formula	method	remark	result
cubic InAs(100) with a cubic ZnFe₂O₄(100) overlayer	r²SCAN+rVV10	-	ideal work of separation 1.71 J m⁻²; minimum interfacial distance 2.13 angstrom; dipole-induced potential shift at the interface 1.43 eV
Pm-3m HfIr3(111) on P-3m1 Ti2O(01-11)	r²SCAN+rVV10	-	ideal work of separation 4.37 J m⁻²; minimum interfacial distance 2.37 angstrom; contact potential difference Φ(HfIr₃) − Φ(Ti₂O) 1.34 eV
P41212 SiO2(001) on Pnma GeS(001)	r²SCAN+rVV10	-	ideal work of separation 1.24 J m⁻²; minimum interfacial distance 1.86 angstrom; dipole-induced potential shift at the interface 2.21 eV
F-43m GaP(110) on I41/amd BaCu2O2(001)	r²SCAN+rVV10	-	ideal work of separation 1.09 J m⁻²; minimum interfacial distance 1.89 angstrom; dipole-induced potential shift at the interface 1.46 eV
cubic AlP(110) with a cubic AlAs(110) overlayer	r²SCAN+rVV10	-	work of separation W_sep 2.16 J m⁻²; minimum distance across the interface 2.36 angstrom; dipole-induced energy shift at the interface 0.02 eV
orthorhombic YGe₃(001) with a hexagonal Hf₂S(0001) overlayer	r²SCAN+rVV10	-	ideal work of separation 3.12 J m⁻²; minimum interfacial distance 2.58 angstrom; contact potential difference Φ(Hf₂S) − Φ(YGe₃) 0.38 eV
TiAl(101)/Al-terminated Ti₃AlC₂(0001) interface	r²SCAN+rVV10	-	ideal work of separation 3.11 J m⁻²; work of adhesion Wad (at most 2γ_metal) 3.11 J m⁻²; equilibrium wetting angle θeq 59 deg; metal–substrate distance 2.35 angstrom
tetragonal NiF₂(100) with a CdSb-type ZnAs(010) overlayer	r²SCAN+rVV10	-	ideal work of separation 0.99 J m⁻²; minimum interfacial distance 2.01 angstrom; dipole-induced potential shift at the interface -1.30 eV
Ga(010)/La₂O₃(0001) interface	r²SCAN+rVV10	this method failed a lab check: a work of adhesion's change between two substrates	ideal work of separation 0.93 J m⁻²; work of adhesion Wad (at most 2γ_metal) 0.93 J m⁻²; equilibrium wetting angle θeq 107 deg
orthorhombic LaGaO₃(001) with a cubic MgPd(110) overlayer	r²SCAN+rVV10	this method failed a lab check: work of separation	ideal work of separation 1.67 J m⁻²
tetragonal SrCu₂O₂(100) with a tetragonal CuAl₂(211) overlayer	r²SCAN+rVV10	this method failed a lab check: work of separation	ideal work of separation 2.18 J m⁻²
P4/nmm PrOBr(001) on F-43m AlAs(100)	r²SCAN+rVV10	-	ideal work of separation 0.43 J m⁻²; minimum interfacial distance 2.84 angstrom; dipole-induced potential shift at the interface -0.89 eV